Within ωB97M-V/SMD//B3LYP-D4, aqueous SiH3-Br (before any attack on the bond shown by the dash) is found to have a Si-Br Wiberg bond order (bond to the leaving group) of 0.91, an intrinsic atomic orbital partial charge on the central silicon atom of 0.74 e, an IAO charge q(Br) of the leaving atom of -0.33 e, an ε_HOMO of -10.611 eV and a LUMO level (possibly a diffuse orbital) of 0.806 eV. Within r²SCAN, a Zn atom (bonded to 4 O; 3.79 Å from the defect) at interstitial H (charge -1; as a hydroxyl; nearest metals Zn at 2.5 Å, Zn at 2.5 Å, Zn at 3.2 Å, Ga at 3.6 Å and In at 3.6 Å) in low-density amorphous InGaZnO4 (4.75 g/cm³) (remark: such values missed their lab check; a learned potential made the glass; metals trap two of the electrons, and in HSE06 such forms are almost never as stable as charge +1) is found to have a ⁶⁷Zn quadrupole coupling constant (C_Q) of -25.5 MHz and a η (EFG) of 0.29. Within rev-vdW-DF2//r²SCAN+rVV10, the reaction Ru(tmm)(CO)3 → Ru(CO)3* + tmm* (Ru(tmm)(CO)3 = tricarbonyl(trimethylenemethane)ruthenium) at a full inhibitor layer of pyridine (bound by pyridine → C5H4N* + H*; 3.8 per nm²), less one molecule per cell, on pristine C54-TiSi2(001) (1.57 nm² supercell) (remark: not checked against measurements; from a constrained structure, not a true saddle; the inhibitors move aside, over an unknown barrier; the slab has a lower form; the true top may be higher) is found to have an apparent barrier (transition state vs. separated reactants) of 1.09 eV, an energy barrier with respect to the adsorbed state of 1.66 eV and a change in transition-state energy due to the inhibitor (inhibited − uninhibited, most favorable site on each) of 3.54 eV. Al(CH3)Cl2 adsorbed on Mo(321) was studied in RPBE//rev-vdW-DF2 (remark: the same calculation in rev-vdW-DF2 missed its lab check on binding energies; some starts fell apart, so it may be short-lived), where its harmonic-oscillator adsorption free energy at 10 Pa, 200 °C equals -0.46 eV, its harmonic-oscillator adsorption free energy at 10 Pa, 300 °C equals -0.19 eV and its harmonic-oscillator adsorption free energy at 10 Pa, 400 °C equals 0.08 eV. The band of the bend of OH bonded to two Hf (mixed with the Hf-O stretch of OH bonded to two Hf; the 4th highest in wavenumber of 5 such; one mode per cell) at the reacting site after the step O-H* + HfCl4 → O-HfCl3* + HCl on (-111) facet of monoclinic HfO2 hydroxylated to 2.3 terminal and 2.3 bridging OH sites per nm² (cell area 1.3 nm²) was studied in GGA-PBEsol (remark: such values missed their lab check in r2SCAN+rVV10; the product may have lower forms; less sure, as it couples to atoms that were held), where its harmonic frequency equals 597 cm-1. The point defect Co_Zr in m-zirconium oxide (M_tot = 4 μ_B at q = +1, M_tot = 5 μ_B at q = 0) was studied in HSE (remark: the same atoms are lower as another defect; the spin is unsure; the host also self-traps holes; from an extrapolated curve; such barriers missed their lab check, and real ones can be far lower), where its classical activation energy for hole capture at charge 0, from the CC diagram equals 0.04 eV and its Marcus activation energy for hole capture by the defect in charge state 0 equals 0.05 eV. The coherent twin boundary on (111) in ZnTe (F-43m) (a rotation twin) was studied in HSE06 on r²SCAN geometries, where its potential energy offset for electrons across the fault, cation-face side minus anion-face side equals -0.007 eV. The reaction PH2(tBu) → PH2* + tBu* (opening one of the surface's Si-O bonds; PH2(tBu) = (tert-butyl)phosphine) on dried a-SiO2 with strained, exposed Si sites and 1.4 free OH/nm² (1.45 nm² supercell) was studied in optB88-vdW//r²SCAN+rVV10 (remark: not checked against measurements; one patch of a glass that a learned potential made; the slab has a lower form), where its ΔE_rxn (separated reactants → adsorbed products, surface annealed) equals -1.00 eV. Within transition-state theory on r²SCAN-D4//PBE0-D3(BJ), the gas-phase reaction SiMe2(NMe2)2 + HF → SiMe2F(NMe2) + HNMe2 (remark: not checked against measurements; the barrier from the reactants' complex may be much higher) is found to have a log10 of the pseudo-first-order rate constant in s⁻¹ at 100 Pa of co-reactant and 200 °C of 1.8, a log10 of the pseudo-first-order rate constant in s⁻¹ at 100 Pa of co-reactant and 300 °C of 1.8 and a log10 of the pseudo-first-order rate constant in s⁻¹ at 100 Pa of co-reactant and 400 °C of 1.9. an O vacancy holding one H in amorphous In-Ga oxide (In:Ga = 1:2) (mean over 3 sites with 2 In + 1 Ga around the site) was studied in HSE (remark: a learned potential made the glass; not checked against measurements), where its lowest activation energy for one-step transfer of H from metal to oxygen forming OH, charge +1 equals 1.42 eV. the gas-phase dissociative electron attachment e⁻ + SnCl2 → SnCl + Cl⁻ was studied in CCSD(T)//ωB97X-D3(BJ) (remark: not checked against measurements), where its thermodynamic energy threshold E_thr at 0 K equals 0.37 eV. Within r²SCAN+rVV10, Hf0.5Zr0.5O2 (polar orthorhombic, No. 29) doped with Sc and Ta on 12.5% and 12.5% of the cation sites respectively (σ = 0, Hf12Zr12Sc4Ta4O64 SQS (one configuration), monodomain, direction 1 = longest axis, direction 3 = +P defined from the fluorite structure) (remark: not checked against measurements) is found to have an elastic stiffness C11 of 372 GPa, an elastic stiffness C22 of 395 GPa, an elastic stiffness C33 of 383 GPa, an elastic stiffness C23 of 126 GPa, an elastic stiffness C13 of 104 GPa and an elastic stiffness C12 of 142 GPa. the gas-phase dissociative electron attachment e⁻ + MoCl4(NEt2) → MoCl4 + NEt2⁻ was studied in PBE0-D3(BJ)//ωB97X-D3(BJ) (remark: not checked against measurements), where its thermodynamic energy threshold E_thr at 0 K equals 1.22 eV. Within rev-vdW-DF2 with spin-orbit coupling, the polar AbA BcB configuration of parallel bilayer MoS2 (ε_xx = ε_yy = -4%, atomic planes listed from the bottom, A/B/C for anions and a/b/c for cations) (remark: not checked against measurements) is found to have a calculated bandgap energy of 1.3 eV. Within ωB97M-V//ωB97X-D3(BJ), gaseous SiH(NHMe) (name: hydrido(methylamido)silicon) is found to have a ΔE for cation relaxation from the neutral equilibrium structure of -0.40 eV. an isolated pair of neutral Si and Tl atoms (lowest electronic state found, head-on collision, by centre-of-mass energy) was studied in scalar-relativistic ωB97M-V (remark: not checked against measurements; lacks spin-orbit coupling, which matters here), where its minimum internuclear distance at a collision energy of 1 eV equals 1.959 Å, its minimum internuclear distance at a collision energy of 3 eV equals 1.824 Å, its minimum internuclear distance at a collision energy of 10 eV equals 1.600 Å, its minimum internuclear distance at a collision energy of 30 eV equals 1.350 Å and its minimum internuclear distance at a collision energy of 100 eV equals 1.069 Å. Within CCSD(T)//ωB97X-D3(BJ), gaseous SbHBr (name: bromohydridoantimony) (remark: not checked against measurements) is found to have a vertical ionization energy of 8.30 eV, an adiabatic IE of 8.28 eV, an EA (vertical) of 1.56 eV, an adiabatic electron affinity EA_ad of 1.72 eV and a negative-ion vertical detachment energy of 1.75 eV. Within B2GP-PLYP-D3(BJ)//ωB97X-D3(BJ), the gas-phase dissociation Bi(vinyl) → Bi + C2H3 (remark: not checked against measurements) is found to have a bond dissociation energy (BDE) at 0 K of 2.16 eV. Ce on Ta's site in B-Ta2O5 (C2/c) was studied in DD-RSH-CAM (remark: less sure for a partly filled d or f shell; not checked against measurements), where its ε(−/+) − E_v equals 1.70 eV, its E_c − ε(−/+) equals 3.96 eV, its ε(2−/−) − E_v equals 4.44 eV and its E_c − ε(2−/−) equals 1.22 eV. Within r²SCAN, Pca2₁ Hf0.5Zr0.5O2 with 6.25% Ba on cation sites, compensated by vacancies on 3.12% of O sites (σ = 0, Hf15Zr15Ba2O62 SQS (one configuration), monodomain, direction 1 = longest axis, direction 3 = +P defined from the fluorite structure) (remark: not checked against measurements) is found to have an elastic stiffness C11 of 329 GPa, an elastic stiffness C22 of 325 GPa, an elastic stiffness C33 of 340 GPa, an elastic stiffness C23 of 106 GPa, an elastic stiffness C13 of 95 GPa and an elastic stiffness C12 of 117 GPa. the gas-phase reaction SeCl2 + NH3 → SeCl(NH2) + HCl was studied in CCSD(T)//PBE0-D3(BJ) (remark: not checked against measurements; the barrier from the reactants' complex may be much higher), where its enthalpy of activation at 298 K (one step, relative to separated reactants) equals 14.0 kJ mol⁻¹. Within r²SCAN, manganese diffusion via vacancies in HfN (hafnium(III) nitride) (Fm-3m) (on the Hf sublattice, in a pair with one Hf vacancy) (remark: not checked against measurements; activation energies built on it missed their lab check) is found to have a migration barrier in all three dimensions of 3.70 eV and an energy of the highest solute–vacancy exchange transition state above the lowest-energy solute–vacancy pair of 1.36 eV. The reaction [C5H7O2]* + Ru(chd)(CO)3 → [C5H7O2]Ru(chd)(CO)2* + CO (Ru(chd)(CO)3 = tricarbonyl(1,3-cyclohexadiene)ruthenium) at a full inhibitor layer of acetylacetone (enol) (bound by Hacac → C5H7O2* + ½ H2; 3.4 per nm²) on bare TiN(100) (1.78 nm² cell, gas at 10 Pa) was studied in transition-state theory on r²SCAN+rVV10 (remark: not checked against measurements; a structure isn't fully relaxed; from a constrained structure, not a true saddle; its electronic state is in doubt; the final products' energy is unknown; with estimated vibrations), where its log10 of the site-normalized net reaction rate in s⁻¹ at 150 °C, with competing channels neglected equals -63.3, its log10 of the site-normalized net reaction rate in s⁻¹ at 250 °C, with competing channels neglected equals -51.7 and its log10 of the site-normalized net reaction rate in s⁻¹ at 350 °C, with competing channels neglected equals -43.9. Rh-for-W substitution in amorphous W64B20N16 (site average) was studied in PBEsol on r²SCAN geometries (remark: not checked against measurements; a learned potential made the glass; sites were chosen for an easy hop of the host's atom), where its vacancy binding energy, E_b, with a neighbouring W vacancy (positive if attractive) equals 0.06 eV, its migration barrier into a neighboring W vacancy equals 0.59 eV and its vacancy-mechanism activation energy referenced to W self-diffusion, ΔE_m − E_b with E_b positive for attraction equals -0.21 eV. Within HSE06-D3(BJ)//r²SCAN+rVV10 with a ωB97M-V cluster correction, the reaction Ge2H6(g) → GeH3* + GeH3* (dissociative adsorption) at the two atoms of one dimer (bare Si and bare Si) on otherwise H-covered Si(001)-2×1, with one C atom just under the site (2.36 nm² cell) (remark: not checked against measurements) is found to have an adsorption energy before reaction (negative if bound) of -0.63 eV and a reaction energy ΔE, separated reactants → product of -2.82 eV. Within transition-state theory on rev-vdW-DF2//r²SCAN+rVV10, bis(tert-butylimido)bis(dimethylamido)molybdenum adsorbed on a full inhibitor layer of trimethoxy(propyl)silane (bound by Si(nPr)(OMe)3 → SiC5H13O2* + CH2O* + ½ H2; 2.0 per nm²), less one molecule per cell, on clean W(110) surface (1.48 nm² supercell) (remark: not checked against measurements; the reference layer relaxed to a lower form; with estimated vibrations) is found to have an Arrhenius E_a for molecular desorption at 250 °C of 1.44 eV, a lg(k_des/s⁻¹), molecular desorption, T = 150 °C of 6.4, a lg(k_des/s⁻¹), molecular desorption, T = 250 °C of 9.7 and a lg(k_des/s⁻¹), molecular desorption, T = 350 °C of 11.9. Within scalar-relativistic Hartree-Fock, an isolated pair of neutral Xe and Re atoms (lowest electronic state found, head-on collision, by centre-of-mass energy) (remark: not checked against measurements; lacks spin-orbit coupling, which matters here) is found to have a minimum internuclear distance at a collision energy of 1 eV of 2.930 Å, a minimum internuclear distance at a collision energy of 3 eV of 2.403 Å, a minimum internuclear distance at a collision energy of 10 eV of 1.964 Å, a minimum internuclear distance at a collision energy of 30 eV of 1.635 Å and a minimum internuclear distance at a collision energy of 100 eV of 1.306 Å. The band of the symmetric N-C stretch of CH3 bonded to N (mixed with the rock of CH3 bonded to N; 4 modes per cell) at the reacting site after the step Hf(NMe2)4 → Hf(NMe2)3* + NMe2* on clean Ru(0001) surface (cell area 1.0 nm²) was studied in r²SCAN+rVV10 (remark: such values missed their lab check in r2SCAN+rVV10; the product may have lower forms), where its ν̃_harm of the band's lowest-wavenumber component equals 918 cm-1 and its harmonic frequency ω of the band's highest-frequency mode equals 960 cm-1. Within ωB97X-D3(BJ), gaseous GeH4 (name: germane) is found to have a r(Ge-H) (center to ligand) of 1.532 Å, a H-Ge-H bond angle (min.) of 109 ° and a maximum bond angle θ(H-Ge-H) of 110 °. The etch step (*Si)SiF3 + *Si-F → *Si-*Si + SiF4(g) (SiF4 leaving, with a neighbour's F; once the site has reacted with 2 F2) on slab of Si(110) whose top-layer atoms are each capped with one F (1.25 nm² surface cell) was studied in r²SCAN+rVV10 (remark: the saddle covers only a later part of the step), where its Si-F distance at the transition state (a bond that the reaction forms) equals 1.90 Å, its scissile Si–F bond length in the transition structure equals 1.71 Å and its scissile Si–Si bond length in the transition-state geometry equals 3.19 Å. Within HSE06 ΔSCF on r²SCAN+rVV10 geometries, a Hf atom (bonded to 3 N and 5 C) of gaseous (cyclopentadienyl)tris(dimethylamido)hafnium (HfCp(NMe2)3) (single molecule in vacuum) (remark: its lab check passed, but lacked some of these elements; its calibration, in a metal, may not carry over; less sure for a transition metal in a compound) is found to have a Hf 4f7/2 CEBE (vs. vacuum, calibrated to one measured line) of 20.39 eV. Within ωB97M-V//r²SCAN+rVV10, the reaction Ti(hfac)3* + F* → Ti vacancy + TiF(hfac)3(g) at a top Ti atom (originally bonded to 4 O and 2 F) on anatase TiO2(101) fluorinated to 10.3 F per nm² (1.16 nm² surface cell) (remark: not checked against measurements; a state may be metastable; crowded by its periodic images; the last uptake includes an O atom's return to its site) is found to have an E_des of the etch product of 2.57 eV.